Q: What does transition-state theory on optB88-vdW//r2SCAN+rVV10 (no better than guessing on published processes) give for the initial uptake of dicarbonyl(cyclopentadienyl)cobalt with no inhibitor on pristine Cu(111) compared to a-HfO2 with a surface OH density of 6.7 per nm² (precursor at 10 Pa) (remark: r2SCAN+rVV10 missed its lab check on sticking probabilities; first steps on ideal surfaces, not a film's selectivity; one patch of a glass that a learned potential made; the limits are for a further step that takes 1 s or no time; this approach missed its lab check on selectivity; uptake on Cu(111) may be too high; uptake on HfO2 is rough)?
A: The lower bound on log10(r_uptake on Cu(111) / r_uptake on HfO2) at 150 °C is 7.3, the lower bound on log10(r_uptake on Cu(111) / r_uptake on HfO2) at 250 °C is 3.5, the lower bound on log10(r_uptake on Cu(111) / r_uptake on HfO2) at 350 °C is 2.5, the log10(uptake rate on Cu(111) / uptake rate on HfO2) at 150 °C, upper limit is 12.3, the log10(uptake rate on Cu(111) / uptake rate on HfO2) at 250 °C, upper limit is 10.8 and the log10(uptake rate on Cu(111) / uptake rate on HfO2) at 350 °C, upper limit is 9.6.